Simulation summary

La4Pd3PtBi4 in P-43m was studied in PET-OMat-S (machine-learned potential) (remark: without LO-TO splitting), where its highest-frequency Γ mode without LO–TO splitting equals 135 1/cm. Ca4PbTe5 in I4/mmm (at 2 GPa) was studied in PBEsol (remark: without LO-TO splitting), where its highest-frequency Γ mode without LO–TO splitting equals 197 1/cm. AsCuLa2S5 in Ima2 was studied in PBEsol (remark: without LO-TO splitting), where its highest-frequency Γ mode without LO–TO splitting equals 367 1/cm. Ge3Pb2 in R-3m was studied in PBEsol (remark: without LO-TO splitting), where its highest-frequency Γ mode without LO–TO splitting equals 283 1/cm. Within PET-OMat-S (machine-learned potential), Cl2MnO2Sr2 in I4/mmm (+1.6% uniaxial strain along [001], other dimensions held) (remark: without LO-TO splitting) is found to have a highest-frequency Γ mode without LO–TO splitting of 498 1/cm. Within r²SCAN, NiSi4Zr in R-3m (remark: without LO-TO splitting) is found to have a highest-frequency Γ mode without LO–TO splitting of 424 1/cm. beta-Cu2HgI4 in I-42m was studied in PBEsol (remark: without LO-TO splitting), where its highest-frequency Γ mode without LO–TO splitting equals 150 1/cm. Within HSE06, SrAg5 in P6/mmm (remark: without LO-TO splitting) is found to have a highest-frequency Γ mode without LO–TO splitting of 171 1/cm. Ca2SnTe3 in Immm (-2% uniaxial strain along [010]) was studied in PBEsol (remark: without LO-TO splitting), where its highest-frequency Γ mode without LO–TO splitting equals 194 1/cm. Cl4K2Se in I4/mmm was studied in PBEsol (remark: without LO-TO splitting), where its highest-frequency Γ mode without LO–TO splitting equals 263 1/cm. Within PBEsol, Li2Nb2Se3S in P3m1 (+1.5% uniaxial strain along [11-20]) (remark: without LO-TO splitting) is found to have a highest-frequency Γ mode without LO–TO splitting of 415 1/cm. Within r²SCAN, Mg2S2Se3TeZn4 in C2 (remark: without LO-TO splitting) is found to have a highest-frequency Γ mode without LO–TO splitting of 340 1/cm. Within PBEsol, Bi2NiPt in P-3m1 (remark: without LO-TO splitting) is found to have a highest-frequency Γ mode without LO–TO splitting of 212 1/cm. Within r²SCAN, As4BeHgSn2 in I-42m (remark: without LO-TO splitting) is found to have a highest-frequency Γ mode without LO–TO splitting of 482 1/cm. ordered Pt3Te1.5Se0.5 in R3 was studied in HSE06 (remark: without LO-TO splitting), where its highest-frequency Γ mode without LO–TO splitting equals 191 1/cm. Cd3Hg2Zn3S8 in P3m1 (-2% biaxial strain in the (0001) plane) was studied in PBEsol (remark: without LO-TO splitting), where its highest-frequency Γ mode without LO–TO splitting equals 342 1/cm. MgTiAuZn in F-43m was studied in PET-OMat-S (machine-learned potential) (remark: without LO-TO splitting), where its highest-frequency Γ mode without LO–TO splitting equals 258 1/cm. GaIn3SSe3 in Cm (+1.5% uniaxial strain along [001]) was studied in HSE06+D3(BJ) (remark: without LO-TO splitting), where its highest-frequency Γ mode without LO–TO splitting equals 297 1/cm. Nb2S6Sn in P-3m1 was studied in rVV10 (remark: without LO-TO splitting), where its highest-frequency Γ mode without LO–TO splitting equals 363 1/cm. AuNiO2 in P63/mmc (on the lattice of AuRhO2) was studied in PBEsol (remark: without LO-TO splitting), where its highest-frequency Γ mode without LO–TO splitting equals 516 1/cm. ordered BaSe0.25Te0.75 in Pmmm (-0.8% biaxial strain in the (001) plane) was studied in r²SCAN (remark: without LO-TO splitting), where its highest-frequency Γ mode without LO–TO splitting equals 122 1/cm. HfTiSe2Te2 in P3m1 was studied in r²SCAN+D3(BJ) (remark: without LO-TO splitting), where its highest-frequency Γ mode without LO–TO splitting equals 287 1/cm. Bi4Cl4OSSe2 in Cm (+4.5% uniaxial strain along [001], other dimensions held) was studied in r²SCAN+D3(BJ) (remark: without LO-TO splitting), where its highest-frequency Γ mode without LO–TO splitting equals 487 1/cm. AlAs4GaIn2 in P-4m2 was studied in PBEsol (remark: without LO-TO splitting), where its highest-frequency Γ mode without LO–TO splitting equals 352 1/cm. HfN2Zn in I-42d was studied in LDA (remark: without LO-TO splitting), where its highest-frequency Γ mode without LO–TO splitting equals 768 1/cm. GeTi3 in Pm-3n was studied in r²SCAN (remark: without LO-TO splitting), where its highest-frequency Γ mode without LO–TO splitting equals 347 1/cm. Within HSE12s, Cr3Ge2Sn in P6/mmm (remark: without LO-TO splitting) is found to have a highest-frequency Γ mode without LO–TO splitting of 404 1/cm. Within HISS, ordered Cd0.5Hg0.5S in R3m (at 3 GPa) (remark: without LO-TO splitting) is found to have a highest-frequency Γ mode without LO–TO splitting of 325 1/cm. Within r²SCAN, Nb2NiSi2 in Immm (remark: without LO-TO splitting) is found to have a highest-frequency Γ mode without LO–TO splitting of 485 1/cm. Within PET-OMAD-S (machine-learned potential), B2GaLuO6 in R-3 (remark: without LO-TO splitting) is found to have a highest-frequency Γ mode without LO–TO splitting of 1204 1/cm. Au2SSe3Tl2 in Amm2 was studied in PET-OMat-S (machine-learned potential) (remark: without LO-TO splitting), where its highest-frequency Γ mode without LO–TO splitting equals 298 1/cm. Within PBEsol, Cd2SSe3Zn2 in P3m1 (remark: without LO-TO splitting) is found to have a highest-frequency Γ mode without LO–TO splitting of 310 1/cm.